Simulation summary

Compound; Symmetry; expt.; Theory; Cohesive energy by AFQMC [eV per atom]; Share of the cohesive energy that comes from correlation [%]
BaSn2Cl6; #162; -; AFQMC on cohesion (with the RPA's size correction); 3.59; 34.4
Li2SnGeS4; I-42m; -; AFQMC on cohesion (with the RPA's size correction); 3.759; 43
RaCd2P2; P-3m1; -; AFQMC on cohesion (with the RPA's size correction); 2.815; 53
MgAl2GeN4; #31; -; AFQMC on cohesion (with the RPA's size correction); 5.212; 39
zinc blende beryllium selenide; -; cohesive energy = 725 kJ/mol (heats of formation); AFQMC on cohesion (with the RPA's size correction); 4.09; 30
ZnAl2GeN4; #121; -; AFQMC on cohesion (with the RPA's size correction); 4.976; 41
Ruddlesden-Popper barium orthostannate; -; -; AFQMC on cohesion (with the RPA's size correction); 5.23; 40
ordered In0.25Al0.75N; #8; -; AFQMC on cohesion (with the RPA's size correction); 5.269; 39
GaSiO3; #162; -; AFQMC on cohesion (with the RPA's size correction); 5.52; 35
LiBiCl4; #65; -; AFQMC on cohesion (with the RPA's size correction); 3.04; 42.6
magnesium oxide; -; cohesive energy = 239 kcal/mol; AFQMC on cohesion (with the RPA's size correction); 5.18; 30
BaCaNI; #166; -; AFQMC on cohesion (with the RPA's size correction); 3.762; 47
Nowotny–Juza lithium zinc nitride; -; -; AFQMC on cohesion (with the RPA's size correction); 3.01; 54.1
beryllium nitride; #194; -; AFQMC on cohesion (with the RPA's size correction); 5.25; 30
KZnSb; #194; -; AFQMC on cohesion (with the RPA's size correction); 2.16; 53
bismuth copper oxysulfide; #129; -; AFQMC on cohesion (with the RPA's size correction); 3.732; 64
ferroelectric lithium niobate; #161; -; AFQMC on cohesion (with the RPA's size correction); 6.181; 40
SrCa2P2; P-3m1; -; AFQMC on cohesion (with the RPA's size correction); 3.731; 36
Ba2Sr(AsO4)2; #166; -; AFQMC on cohesion (with the RPA's size correction); 5.16; 41
Al2SiS; #122; -; AFQMC on cohesion (with the RPA's size correction); 4.20; 36
Cu2InBS4; #121; -; AFQMC on cohesion (with the RPA's size correction); 4.06; 45
Al2SiTe; P-4m2; -; AFQMC on cohesion (with the RPA's size correction); 3.78; 38.9
Sr2Zn3As2O2; #139; -; AFQMC on cohesion (with the RPA's size correction); 3.54; 43
Cs2NaTlF6; #225; -; AFQMC on cohesion (with the RPA's size correction); 3.681; 34
Mg2SnSiP4; #82; -; AFQMC on cohesion (with the RPA's size correction); 3.643; 44
LiBeN; #14; -; AFQMC on cohesion (with the RPA's size correction); 4.327; 33
Na2O; Fm-3m; cohesive energy = 210.3 kcal/mol (experimental atomization energy per formula unit); AFQMC on cohesion (with the RPA's size correction); 3.062; 46
AlHS; #58; -; AFQMC on cohesion (with the RPA's size correction); 3.72; 30
α-magnesium sulfate; -; MgSO4 (phase not stated): cohesive energy = 2708.1 kJ/mol (298.15 K, atomisation enthalpy at 298 K); AFQMC on cohesion (with the RPA's size correction); 4.74; 41.4
AgMgGaSe3; #8; -; AFQMC on cohesion (with the RPA's size correction); 3.39; 39
zinc oxide; -; cohesive energy = 3.78 eV per atom (printed per chemical bond, four bonds per atom pair); AFQMC on cohesion (with the RPA's size correction); 3.80; 40.1
BiScO4; P2/c; -; AFQMC on cohesion (with the RPA's size correction); 5.036; 48